Relaxed structures from a DFT study of MoO2Cl2 adsorbed on bare 4H-SiC(11-20)

They can include metastable forms and reference structures, such as a clean host or a free molecule. Learned potentials proposed many of the starting structures, and made any amorphous part.

A slab (C56Cl2MoO2Si56), relaxed in r2SCAN+rVV10 with the first 48 atoms held:
117
Lattice="10.6518 0 0 0 10.0683 0 0 0 30" pbc="T T F"
C 5.322 3.176 5
C 10.648 3.176 5
C 0.009 8.21 5
C 5.334 8.21 5
C 3.58 0.685 5.093
C 8.906 0.686 5.093
C 1.751 5.72 5.093
C 7.077 5.72 5.093
Si 0.177 4.915 5.233
Si 5.503 4.915 5.233
Si 5.154 9.95 5.233
Si 10.48 9.95 5.233
Si 3.742 2.418 5.278
Si 9.068 2.418 5.278
Si 1.589 7.452 5.278
Si 6.915 7.453 5.278
Si 2.654 0.008 6.533
Si 7.98 0.009 6.532
C 0.896 0.635 6.545
C 6.222 0.635 6.545
Si 0.884 2.519 6.497
Si 6.21 2.519 6.497
Si 2.677 5.043 6.533
Si 8.003 5.043 6.533
C 4.435 5.669 6.545
C 9.761 5.669 6.545
Si 4.447 7.553 6.497
Si 9.773 7.553 6.497
C 2.646 3.164 6.559
C 7.971 3.164 6.558
C 2.685 8.198 6.559
C 8.011 8.198 6.559
C 3.536 0.614 8.109
C 8.862 0.615 8.109
Si 3.553 2.506 8.117
Si 8.879 2.507 8.117
C 0.009 3.133 8.095
C 5.335 3.133 8.095
Si 0.018 5.021 8.114
Si 5.344 5.021 8.114
C 1.795 5.648 8.109
C 7.121 5.649 8.109
Si 1.778 7.54 8.117
Si 7.104 7.542 8.118
C 5.322 8.167 8.096
C 10.648 8.167 8.095
Si 5.313 10.055 8.114
Si 10.639 10.055 8.114
C 0.885 0.615 9.643
C 6.214 0.618 9.644
Si 0.881 2.51 9.643
Si 6.214 2.51 9.641
C 2.659 3.143 9.641
C 7.989 3.141 9.649
Si 2.664 5.028 9.644
Si 8.003 5.027 9.641
C 9.774 5.65 9.645
C 4.443 5.652 9.64
Si 4.449 7.548 9.641
Si 9.773 7.544 9.644
C 2.672 8.177 9.643
Si 2.661 10.064 9.644
C 7.996 8.176 9.655
Si 7.991 10.064 9.651
C 3.538 0.615 11.178
C 8.86 0.606 11.192
Si 3.552 2.505 11.167
Si 8.88 2.499 11.188
C 0.006 3.134 11.181
C 5.335 3.13 11.191
Si 0.017 5.019 11.189
Si 5.339 5.013 11.156
C 1.796 5.648 11.179
C 7.107 5.659 11.189
Si 1.778 7.54 11.173
Si 7.109 7.559 11.199
C 5.328 8.172 11.184
C 10.649 8.165 11.188
Si 5.315 10.059 11.174
Si 10.639 10.055 11.18
Si 2.647 0.003 12.749
C 0.898 0.639 12.736
C 7.98 3.145 12.732
C 2.65 3.164 12.715
Si 8.04 4.998 12.671
C 4.44 5.684 12.718
C 9.773 5.654 12.739
C 2.695 8.196 12.718
Si 7.996 0.016 12.797
C 6.222 0.626 12.751
Si 0.882 2.524 12.775
Si 6.222 2.51 12.783
Si 2.655 5.046 12.764
Si 9.78 7.543 12.788
Si 4.453 7.567 12.767
C 8.008 8.178 12.768
Si 3.717 2.409 14.004
Si 5.428 4.883 14.007
Si 1.616 7.449 14.02
Si 5.15 9.931 14.057
Si 10.463 9.982 14.055
C 3.581 0.677 14.191
C 8.893 0.697 14.239
Si 8.994 2.489 14.199
C 10.651 3.186 14.206
Si 0.115 4.973 14.236
C 1.756 5.718 14.198
Si 7.01 7.574 14.22
C 0.042 8.233 14.246
C 5.304 3.168 14.288
C 7.086 5.664 14.259
C 5.336 8.182 14.259
O 8.255 3.37 15.533
O 9.794 5.537 15.576
Mo 8.084 5.116 15.908
Cl 7.908 7.834 16.137
Cl 7.102 5.102 17.93

A slab (C56Cl2MoO2Si56), relaxed in r2SCAN+rVV10 with the first 48 atoms held:
117
Lattice="10.6518 0 0 0 10.0683 0 0 0 30" pbc="T T F"
C 5.322 3.176 5
C 10.648 3.176 5
C 0.009 8.21 5
C 5.334 8.21 5
C 3.58 0.685 5.093
C 8.906 0.686 5.093
C 1.751 5.72 5.093
C 7.077 5.72 5.093
Si 0.177 4.915 5.233
Si 5.503 4.915 5.233
Si 5.154 9.95 5.233
Si 10.48 9.95 5.233
Si 3.742 2.418 5.278
Si 9.068 2.418 5.278
Si 1.589 7.452 5.278
Si 6.915 7.453 5.278
Si 2.654 0.008 6.533
Si 7.98 0.009 6.532
C 0.896 0.635 6.545
C 6.222 0.635 6.545
Si 0.884 2.519 6.497
Si 6.21 2.519 6.497
Si 2.677 5.043 6.533
Si 8.003 5.043 6.533
C 4.435 5.669 6.545
C 9.761 5.669 6.545
Si 4.447 7.553 6.497
Si 9.773 7.553 6.497
C 2.646 3.164 6.559
C 7.971 3.164 6.558
C 2.685 8.198 6.559
C 8.011 8.198 6.559
C 3.536 0.614 8.109
C 8.862 0.615 8.109
Si 3.553 2.506 8.117
Si 8.879 2.507 8.117
C 0.009 3.133 8.095
C 5.335 3.133 8.095
Si 0.018 5.021 8.114
Si 5.344 5.021 8.114
C 1.795 5.648 8.109
C 7.121 5.649 8.109
Si 1.778 7.54 8.117
Si 7.104 7.542 8.118
C 5.322 8.167 8.096
C 10.648 8.167 8.095
Si 5.313 10.055 8.114
Si 10.639 10.055 8.114
C 0.887 0.616 9.644
C 6.211 0.615 9.65
Si 0.883 2.511 9.646
Si 6.208 2.509 9.645
C 2.659 3.142 9.643
C 7.984 3.143 9.644
Si 2.667 5.029 9.643
Si 7.993 5.028 9.642
C 4.446 5.65 9.641
C 9.767 5.651 9.642
Si 4.442 7.542 9.639
Si 9.775 7.545 9.646
C 2.668 8.175 9.649
C 7.999 8.178 9.646
Si 2.666 10.063 9.647
Si 7.987 10.067 9.644
Si 5.321 0.008 11.202
C 3.545 0.613 11.176
C 8.863 0.615 11.176
Si 3.551 2.503 11.174
Si 8.875 2.507 11.174
C 0.002 3.133 11.193
C 5.332 3.128 11.191
Si 0.01 5.022 11.174
Si 5.336 5.016 11.18
C 1.783 5.648 11.168
C 7.114 5.647 11.174
Si 1.773 7.54 11.186
Si 7.114 7.533 11.171
C 5.344 8.182 11.196
C 10.643 8.169 11.197
Si 10.643 10.057 11.179
C 0.914 0.628 12.739
C 2.638 3.157 12.72
C 7.964 3.161 12.734
Si 2.666 5.035 12.736
Si 7.985 5.037 12.746
C 4.427 5.663 12.706
C 9.742 5.672 12.743
Si 4.4 7.517 12.674
C 2.678 8.19 12.731
C 8.011 8.212 12.73
Si 2.678 0.006 12.755
Si 7.986 0.027 12.755
C 6.217 0.617 12.767
Si 0.882 2.511 12.79
Si 6.196 2.528 12.804
Si 9.796 7.555 12.81
Si 3.704 2.42 14.037
Si 9.072 2.415 14.008
Si 0.169 4.911 14.037
Si 7.008 7.427 14.034
C 1.726 5.711 14.143
Si 10.505 9.937 14.052
C 3.583 0.678 14.191
C 8.94 0.685 14.168
C 5.28 3.203 14.25
Si 5.361 4.977 14.21
C 7.025 5.708 14.159
Si 1.685 7.494 14.176
Si 5.271 0.085 14.299
C 10.647 3.175 14.281
C 0.035 8.201 14.289
C 5.323 8.207 14.333
O 4.511 5.744 15.536
O 2.702 7.918 15.572
Mo 4.397 7.491 15.909
Cl 6.196 0.518 16.097
Cl 5.236 7.82 17.956

A slab (C56Cl2MoO2Si56), relaxed in r2SCAN+rVV10 with the first 48 atoms held:
117
Lattice="10.6518 0 0 0 10.0683 0 0 0 30" pbc="T T F"
C 5.322 3.176 5
C 10.648 3.176 5
C 0.009 8.21 5
C 5.334 8.21 5
C 3.58 0.685 5.093
C 8.906 0.686 5.093
C 1.751 5.72 5.093
C 7.077 5.72 5.093
Si 0.177 4.915 5.233
Si 5.503 4.915 5.233
Si 5.154 9.95 5.233
Si 10.48 9.95 5.233
Si 3.742 2.418 5.278
Si 9.068 2.418 5.278
Si 1.589 7.452 5.278
Si 6.915 7.453 5.278
Si 2.654 0.008 6.533
Si 7.98 0.009 6.532
C 0.896 0.635 6.545
C 6.222 0.635 6.545
Si 0.884 2.519 6.497
Si 6.21 2.519 6.497
Si 2.677 5.043 6.533
Si 8.003 5.043 6.533
C 4.435 5.669 6.545
C 9.761 5.669 6.545
Si 4.447 7.553 6.497
Si 9.773 7.553 6.497
C 2.646 3.164 6.559
C 7.971 3.164 6.558
C 2.685 8.198 6.559
C 8.011 8.198 6.559
C 3.536 0.614 8.109
C 8.862 0.615 8.109
Si 3.553 2.506 8.117
Si 8.879 2.507 8.117
C 0.009 3.133 8.095
C 5.335 3.133 8.095
Si 0.018 5.021 8.114
Si 5.344 5.021 8.114
C 1.795 5.648 8.109
C 7.121 5.649 8.109
Si 1.778 7.54 8.117
Si 7.104 7.542 8.118
C 5.322 8.167 8.096
C 10.648 8.167 8.095
Si 5.313 10.055 8.114
Si 10.639 10.055 8.114
C 0.89 0.616 9.641
C 6.211 0.616 9.64
Si 0.882 2.51 9.646
Si 6.215 2.508 9.638
C 2.659 3.143 9.645
C 7.989 3.142 9.649
Si 2.67 5.032 9.644
Si 7.991 5.029 9.646
C 9.77 5.65 9.644
Si 4.449 7.543 9.645
Si 9.774 7.545 9.646
C 2.673 8.176 9.643
C 7.998 8.177 9.644
Si 2.664 10.061 9.642
Si 7.99 10.063 9.642
C 4.446 5.648 9.65
C 3.544 0.612 11.174
C 8.875 0.614 11.168
Si 3.543 2.498 11.171
Si 8.884 2.506 11.186
C 0.014 3.134 11.197
C 5.313 3.147 11.196
Si 0.014 5.023 11.179
Si 5.337 5.041 11.203
C 1.794 5.648 11.176
C 7.113 5.646 11.176
Si 1.782 7.54 11.174
Si 7.106 7.537 11.174
C 0.003 8.166 11.193
C 5.325 8.162 11.191
Si 5.322 10.05 11.18
Si 10.647 10.056 11.174
Si 2.672 0.002 12.746
Si 7.992 0 12.735
C 0.915 0.637 12.742
C 6.23 0.628 12.706
Si 6.257 2.482 12.674
C 2.646 3.176 12.729
C 7.979 3.155 12.731
C 9.743 5.662 12.739
C 2.694 8.194 12.734
C 8.02 8.191 12.719
Si 0.861 2.52 12.81
Si 7.98 5.039 12.755
Si 2.671 5.06 12.755
C 4.441 5.651 12.768
Si 9.775 7.545 12.79
Si 4.462 7.561 12.803
Si 3.649 2.391 14.034
Si 1.586 7.449 14.008
Si 6.954 7.453 14.037
Si 10.489 9.945 14.037
C 8.932 0.676 14.143
Si 0.152 4.903 14.052
C 3.632 0.672 14.159
Si 8.972 2.459 14.177
C 1.718 5.719 14.168
C 7.074 5.712 14.19
C 5.377 8.236 14.249
Si 5.296 10.011 14.21
C 5.334 3.172 14.334
C 10.622 3.167 14.289
Si 5.387 5.118 14.3
C 0.011 8.209 14.281
O 6.147 0.706 15.535
O 7.956 2.882 15.573
Mo 6.261 2.453 15.909
Cl 4.466 5.549 16.101
Cl 5.431 2.774 17.961

A slab (C56Cl2MoO2Si56), relaxed in r2SCAN+rVV10 with the first 48 atoms held:
117
Lattice="10.6518 0 0 0 10.0683 0 0 0 30" pbc="T T F"
C 5.322 3.176 5
C 10.648 3.176 5
C 0.009 8.21 5
C 5.334 8.21 5
C 3.58 0.685 5.093
C 8.906 0.686 5.093
C 1.751 5.72 5.093
C 7.077 5.72 5.093
Si 0.177 4.915 5.233
Si 5.503 4.915 5.233
Si 5.154 9.95 5.233
Si 10.48 9.95 5.233
Si 3.742 2.418 5.278
Si 9.068 2.418 5.278
Si 1.589 7.452 5.278
Si 6.915 7.453 5.278
Si 2.654 0.008 6.533
Si 7.98 0.009 6.532
C 0.896 0.635 6.545
C 6.222 0.635 6.545
Si 0.884 2.519 6.497
Si 6.21 2.519 6.497
Si 2.677 5.043 6.533
Si 8.003 5.043 6.533
C 4.435 5.669 6.545
C 9.761 5.669 6.545
Si 4.447 7.553 6.497
Si 9.773 7.553 6.497
C 2.646 3.164 6.559
C 7.971 3.164 6.558
C 2.685 8.198 6.559
C 8.011 8.198 6.559
C 3.536 0.614 8.109
C 8.862 0.615 8.109
Si 3.553 2.506 8.117
Si 8.879 2.507 8.117
C 0.009 3.133 8.095
C 5.335 3.133 8.095
Si 0.018 5.021 8.114
Si 5.344 5.021 8.114
C 1.795 5.648 8.109
C 7.121 5.649 8.109
Si 1.778 7.54 8.117
Si 7.104 7.542 8.118
C 5.322 8.167 8.096
C 10.648 8.167 8.095
Si 5.313 10.055 8.114
Si 10.639 10.055 8.114
C 0.886 0.615 9.645
C 6.214 0.617 9.644
Si 0.883 2.509 9.635
Si 6.215 2.51 9.64
C 2.66 3.143 9.643
C 7.989 3.141 9.649
Si 2.664 5.029 9.645
Si 8 5.028 9.644
C 4.443 5.652 9.64
C 9.773 5.651 9.644
Si 4.451 7.548 9.643
Si 9.773 7.545 9.643
C 2.673 8.176 9.643
Si 2.663 10.062 9.644
C 7.996 8.175 9.655
Si 7.991 10.062 9.652
C 3.54 0.613 11.178
C 8.86 0.604 11.194
Si 3.559 2.503 11.165
Si 8.874 2.494 11.19
C 5.339 3.131 11.189
C 10.649 3.139 11.17
Si 0.014 5.028 11.188
Si 5.339 5.016 11.159
C 1.794 5.648 11.181
C 7.108 5.658 11.19
Si 1.778 7.54 11.171
Si 7.11 7.559 11.203
C 5.329 8.17 11.186
C 10.649 8.163 11.187
Si 5.318 10.056 11.176
Si 10.635 10.05 11.176
Si 2.651 -0.001 12.75
C 0.897 0.637 12.74
Si 0.894 2.511 12.713
C 7.987 3.143 12.732
C 2.648 3.163 12.719
Si 8.025 5.002 12.691
C 4.437 5.68 12.722
C 9.767 5.652 12.739
C 2.696 8.194 12.716
Si 7.997 0.012 12.802
C 6.224 0.627 12.751
Si 6.221 2.509 12.782
Si 2.656 5.049 12.767
Si 9.777 7.547 12.785
Si 4.457 7.565 12.775
C 8.007 8.182 12.771
Si 3.73 2.403 13.998
Si 5.443 4.881 14.007
Si 1.622 7.454 14.021
Si 10.453 9.963 14.05
C 10.592 3.228 14.105
Si 5.153 9.926 14.057
C 3.579 0.674 14.19
C 1.763 5.72 14.209
C 7.079 5.669 14.247
Si 7.006 7.551 14.218
C 0.042 8.222 14.244
C 8.894 0.689 14.252
Si 8.91 2.483 14.256
C 5.307 3.165 14.28
Si 0.098 5.043 14.258
C 5.334 8.183 14.266
O 8.266 3.3 15.588
O 9.831 5.475 15.631
Mo 8.084 5.116 15.946
Cl 7.912 7.787 16.145
Cl 6.875 5.027 17.848

A slab (C56Cl2MoO2Si56), relaxed in r2SCAN+rVV10 with the first 48 atoms held:
117
Lattice="10.6518 0 0 0 10.0683 0 0 0 30" pbc="T T F"
C 5.322 3.176 5
C 10.648 3.176 5
C 0.009 8.21 5
C 5.334 8.21 5
C 3.58 0.685 5.093
C 8.906 0.686 5.093
C 1.751 5.72 5.093
C 7.077 5.72 5.093
Si 0.177 4.915 5.233
Si 5.503 4.915 5.233
Si 5.154 9.95 5.233
Si 10.48 9.95 5.233
Si 3.742 2.418 5.278
Si 9.068 2.418 5.278
Si 1.589 7.452 5.278
Si 6.915 7.453 5.278
Si 2.654 0.008 6.533
Si 7.98 0.009 6.532
C 0.896 0.635 6.545
C 6.222 0.635 6.545
Si 0.884 2.519 6.497
Si 6.21 2.519 6.497
Si 2.677 5.043 6.533
Si 8.003 5.043 6.533
C 4.435 5.669 6.545
C 9.761 5.669 6.545
Si 4.447 7.553 6.497
Si 9.773 7.553 6.497
C 2.646 3.164 6.559
C 7.971 3.164 6.558
C 2.685 8.198 6.559
C 8.011 8.198 6.559
C 3.536 0.614 8.109
C 8.862 0.615 8.109
Si 3.553 2.506 8.117
Si 8.879 2.507 8.117
C 0.009 3.133 8.095
C 5.335 3.133 8.095
Si 0.018 5.021 8.114
Si 5.344 5.021 8.114
C 1.795 5.648 8.109
C 7.121 5.649 8.109
Si 1.778 7.54 8.117
Si 7.104 7.542 8.118
C 5.322 8.167 8.096
C 10.648 8.167 8.095
Si 5.313 10.055 8.114
Si 10.639 10.055 8.114
C 0.882 0.615 9.644
Si 0.883 2.509 9.643
Si 6.207 2.509 9.642
C 7.983 3.141 9.643
Si 7.996 5.026 9.643
C 9.771 5.65 9.645
C 4.445 5.651 9.646
Si 4.441 7.545 9.632
Si 9.775 7.543 9.635
C 2.668 8.175 9.647
C 8 8.178 9.643
Si 2.659 10.064 9.64
Si 7.989 10.067 9.649
C 6.211 0.615 9.652
C 2.66 3.142 9.651
Si 2.664 5.027 9.651
C 3.549 0.624 11.171
C 8.855 0.612 11.185
Si 3.545 2.52 11.196
Si 8.877 2.502 11.173
C 0.004 3.129 11.184
C 5.332 3.128 11.187
Si 0.021 5.014 11.176
Si 5.344 5.012 11.172
C 1.792 5.641 11.189
C 7.122 5.645 11.184
Si 1.776 7.53 11.185
Si 7.11 7.536 11.164
C 0.004 8.175 11.169
C 5.336 8.176 11.175
Si 5.321 10.066 11.198
Si 10.636 10.066 11.192
C 0.879 0.616 12.729
C 7.967 3.154 12.724
C 4.428 5.665 12.739
C 9.768 5.671 12.75
Si 4.41 7.537 12.7
Si 9.79 7.546 12.726
C 2.665 8.181 12.714
C 8.025 8.199 12.722
Si 2.627 10.053 12.675
Si 8.006 0.024 12.786
C 6.219 0.627 12.776
Si 0.874 2.507 12.781
Si 6.205 2.52 12.782
C 2.637 3.159 12.756
Si 2.653 5.049 12.796
Si 8.018 5.021 12.753
Si 9.049 2.415 14.032
Si 5.486 4.878 14.042
Si 6.982 7.41 13.998
C 3.54 0.643 14.142
Si 0.222 4.928 14.056
C 5.4 8.25 14.115
C 0.098 8.262 14.117
C 8.917 0.681 14.22
Si 3.632 2.5 14.183
C 7.065 5.69 14.191
Si 5.237 10.053 14.234
Si 10.595 0.015 14.289
C 5.301 3.149 14.251
C 10.629 3.189 14.251
C 1.782 5.728 14.26
Si 1.79 7.532 14.279
O 2.531 8.315 15.584
O 0.84 0.383 15.664
Mo 2.647 0.105 15.931
Cl 2.805 2.692 16.191
Cl 5.397 0.259 16.382

A slab (C56Cl2MoO2Si56), relaxed in r2SCAN+rVV10 with the first 48 atoms held:
117
Lattice="10.6518 0 0 0 10.0683 0 0 0 30" pbc="T T F"
C 5.322 3.176 5
C 10.648 3.176 5
C 0.009 8.21 5
C 5.334 8.21 5
C 3.58 0.685 5.093
C 8.906 0.686 5.093
C 1.751 5.72 5.093
C 7.077 5.72 5.093
Si 0.177 4.915 5.233
Si 5.503 4.915 5.233
Si 5.154 9.95 5.233
Si 10.48 9.95 5.233
Si 3.742 2.418 5.278
Si 9.068 2.418 5.278
Si 1.589 7.452 5.278
Si 6.915 7.453 5.278
Si 2.654 0.008 6.533
Si 7.98 0.009 6.532
C 0.896 0.635 6.545
C 6.222 0.635 6.545
Si 0.884 2.519 6.497
Si 6.21 2.519 6.497
Si 2.677 5.043 6.533
Si 8.003 5.043 6.533
C 4.435 5.669 6.545
C 9.761 5.669 6.545
Si 4.447 7.553 6.497
Si 9.773 7.553 6.497
C 2.646 3.164 6.559
C 7.971 3.164 6.558
C 2.685 8.198 6.559
C 8.011 8.198 6.559
C 3.536 0.614 8.109
C 8.862 0.615 8.109
Si 3.553 2.506 8.117
Si 8.879 2.507 8.117
C 0.009 3.133 8.095
C 5.335 3.133 8.095
Si 0.018 5.021 8.114
Si 5.344 5.021 8.114
C 1.795 5.648 8.109
C 7.121 5.649 8.109
Si 1.778 7.54 8.117
Si 7.104 7.542 8.118
C 5.322 8.167 8.096
C 10.648 8.167 8.095
Si 5.313 10.055 8.114
Si 10.639 10.055 8.114
C 0.887 0.615 9.644
C 6.21 0.615 9.649
Si 0.882 2.51 9.642
Si 6.21 2.508 9.638
C 2.659 3.143 9.641
C 7.984 3.143 9.646
Si 2.668 5.032 9.645
Si 7.993 5.03 9.645
C 9.769 5.65 9.643
C 4.447 5.651 9.644
Si 4.443 7.544 9.642
Si 9.777 7.544 9.646
C 2.669 8.174 9.65
C 8 8.177 9.645
Si 2.664 10.06 9.645
Si 7.988 10.065 9.643
Si 5.318 0.002 11.197
C 3.543 0.611 11.177
C 8.863 0.613 11.174
Si 3.545 2.499 11.168
Si 8.88 2.504 11.171
C 0.006 3.132 11.189
C 5.322 3.138 11.185
Si 0.014 5.024 11.177
Si 5.338 5.029 11.187
C 1.791 5.646 11.175
C 7.116 5.647 11.18
Si 1.777 7.538 11.191
Si 7.116 7.535 11.172
C 5.342 8.18 11.199
C 10.646 8.165 11.197
Si 10.643 10.052 11.177
C 0.91 0.624 12.737
Si 6.216 2.515 12.738
C 2.636 3.162 12.707
C 7.966 3.162 12.738
C 4.438 5.659 12.725
C 9.748 5.667 12.741
Si 4.421 7.536 12.709
C 2.682 8.18 12.736
C 8.009 8.207 12.729
Si 2.667 10.06 12.749
Si 7.986 0.02 12.753
C 6.215 0.627 12.756
Si 0.874 2.508 12.783
Si 2.662 5.047 12.76
Si 7.992 5.043 12.757
Si 9.796 7.551 12.81
Si 3.628 2.396 14.045
Si 9.085 2.407 14.005
Si 0.184 4.914 14.039
Si 6.994 7.431 14.035
Si 10.501 9.924 14.052
C 3.584 0.667 14.181
C 8.937 0.679 14.166
C 5.219 3.258 14.161
C 1.74 5.696 14.181
C 7.061 5.708 14.186
Si 1.688 7.481 14.191
Si 5.275 0.057 14.285
C 0.002 3.171 14.277
Si 5.374 5.075 14.264
C 0.035 8.193 14.287
C 5.337 8.233 14.337
O 4.575 5.727 15.607
O 2.679 7.943 15.577
Cl 6.155 0.735 16.038
Mo 4.36 7.514 15.988
Cl 5.397 7.928 17.932
